Task: estimate the r2SCAN+rVV10 shifted to the HSE06 gap result for C20H22N4O6S2 (P-1).
Answer: n∞ 1.75, clamped-ion dielectric permittivity ε(∞) 3.08, n at 589 nm 1.81, Δn (long-wavelength limit) 0.418, refractive-index anisotropy at 589 nm 0.484 and Abbe coefficient 18

Task: estimate the r2SCAN+rVV10 result for RbPbNbS4 (P21/m).
Answer: avg. Bader charge (Rb) 0.84 e, avg. Bader charge (Pb) 1.14 e, avg. Bader charge (Nb) 1.91 e and avg. Bader charge (S) -0.97 e

Task: estimate the r2SCAN result for Tb2Fe2Si2C (C2/m).
Answer: C 2p-band center vs. EF (occupied states) -3.72 eV

Task: estimate the r2SCAN+rVV10 result for Gd5CuBi3 (P63/mcm).
Answer: PDOS(EF) of gadolinium 5d orbitals per eV per atom of Gd 0.48, PDOS(EF) of gadolinium 4f orbitals per eV per atom of Gd 0.011, PDOS(EF) of copper 3d orbitals per eV per atom of Cu 0.058, PDOS(EF) of bismuth 6s orbitals per eV per atom of Bi 0.020 and PDOS(EF) of bismuth 6p orbitals per eV per atom of Bi 0.069

Q: What does r2SCAN+rVV10 give for TaRhS4 (Pmn21)?
A: The a-axis hole mass mh,a is 1.3 m_0, the hole effective mass along b is 2.1 m_0 and the effective mass of holes in the c direction is 7.3 m_0.

Q: What does r2SCAN+U give for Ag2ZnCoF6 (P21/c)?
A: The closest Zn–F contact distance is 2.03 Å, the closest Co–F contact distance is 2.04 Å and the closest Ag–F contact distance is 2.40 Å.

Q: What does r2SCAN give for Pt12GaSn3 (P4/mmm)?
A: The PDOS(EF) of platinum 5d orbitals per eV per atom of Pt is 0.45, the PDOS(EF) of gallium 4s orbitals per eV per atom of Ga is 0.00, the PDOS(EF) of gallium 4p orbitals per eV per atom of Ga is 0.022, the PDOS(EF) of tin 5s orbitals per eV per atom of Sn is 0.00 and the PDOS(EF) of tin 5p orbitals per eV per atom of Sn is 0.036.

Q: What does r2SCAN give for Pd6CuSb2 (C2/m)?
A: The absorptive part of the interband relative permittivity at 3 eV is 9.8 and the absorptive part of the interband relative permittivity at 5 eV is 6.6.